DFT results

At the DFT (r2SCAN) level, He migration by the interstitial mechanism in AuAl2 (Fm-3m) (on the way He takes a site of Al and pushes that atom out, at the highest saddle for diffusion in three dimensions, He next to 1 Al and 1 Au, host Al displaced off the lattice sites) shows a shortest helium-aluminum distance of 1.84 angstrom, a shortest helium-gold distance of 2.30 angstrom, a d(He–V_Al) with the vacancy at the nearest ideal Al site of 0.89 angstrom and a jump length of He of 2.48 angstrom.